At the hybrid DFT (HSE06) level, molybdenum(III) sulfide (Mo₂S₃) [P2₁/m] shows a sizes of the largest moments within atomic spheres (Mo) of 0.13 μB.
At the DFT (r2SCAN) level, Rh₂MgLaSi₂ [P-3m1] (remark: metallic, and in good metals electrons carry most of the heat) shows a bulk over shear modulus of 1.80, a longitudinal sound speed of 5.55 km/s, a transverse sound speed of 3.14 km/s, a mean sound speed of 3.49 km/s, a Debye temperature of 396 K and a minimum lattice thermal conductivity of 0.95 W/(m K).
According to r2SCAN+rVV10, C₁₂H₁₆OSe₂ [P-1] has an electron effective mass of 2.30 electron masses.
According to DFT (r2SCAN), Pt₄RhFe [P-1] has a magnetic moment of 1.05 μB per atom.